Simulation summary

Compound, Space group, Method, Result
Sc2Zn3Ga2, C2/m, r2SCAN, "electrons per atom (filled shells, Sc 3d) 2.0; band centre from the Fermi level (filled shells, Sc 3d) -1.62 eV; electrons per atom (filled shells, Zn 3d) 9.9; band centre from the Fermi level (filled shells, Zn 3d) -7.65 eV; electrons per atom (filled shells, Ga 4s) 1.4; band centre from the Fermi level (filled shells, Ga 4s) -6.77 eV"
La2PdAu3, Pmm2, r2SCAN, "electrons per atom (filled shells, La 5d) 2.1; band centre from the Fermi level (filled shells, La 5d) -2.75 eV; electrons per atom (filled shells, La 4f) 0.2; band centre from the Fermi level (filled shells, La 4f) -2.42 eV; electrons per atom (filled shells, Pd 4d) 9.3; band centre from the Fermi level (filled shells, Pd 4d) -2.78 eV"
Ti4NbN2, R-3m, r2SCAN, "electrons per atom (filled shells, Ti 3d) 2.7; band centre from the Fermi level (filled shells, Ti 3d) -2.15 eV; electrons per atom (filled shells, Nb 4d) 4.3; band centre from the Fermi level (filled shells, Nb 4d) -1.51 eV; electrons per atom (filled shells, N 2p) 4.1; band centre from the Fermi level (filled shells, N 2p) -5.45 eV"
ScRh4In3, I4/mmm, r2SCAN, "electrons per atom (filled shells, In 5p) 2.1; band centre from the Fermi level (filled shells, In 5p) -3.98 eV"
Nd3RuO7, Amm2, r2SCAN, "electrons per atom (filled shells, Nd 5d) 1.2; band centre from the valence band top (filled shells, Nd 5d) -2.62 eV; electrons per atom (filled shells, Ru 4d) 5.5; band centre from the valence band top (filled shells, Ru 4d) -4.01 eV; electrons per atom (filled shells, O 2p) 4.9; band centre from the valence band top (filled shells, O 2p) -2.28 eV"
YScNi2Sb2, Pm, r2SCAN, "electrons per atom (filled shells, Y 4d) 2.3; band centre from the valence band top (filled shells, Y 4d) -2.74 eV; electrons per atom (filled shells, Sc 3d) 1.9; band centre from the valence band top (filled shells, Sc 3d) -2.23 eV; electrons per atom (filled shells, Ni 3d) 8.9; band centre from the valence band top (filled shells, Ni 3d) -1.98 eV"
Cu2NiGeO4, P2/m, r2SCAN+U, "electrons per atom (filled shells, Cu 3d) 9.6; band centre from the valence band top (filled shells, Cu 3d) -1.74 eV; electrons per atom (filled shells, Ni 3d) 8.2; band centre from the valence band top (filled shells, Ni 3d) -3.63 eV; electrons per atom (filled shells, Ge 4s) 0.6; band centre from the valence band top (filled shells, Ge 4s) -9.59 eV"
SrAmVO4, I4mm, r2SCAN+U, "electrons per atom (filled shells, O 2p) 5.0; band centre from the Fermi level (filled shells, O 2p) -4.46 eV"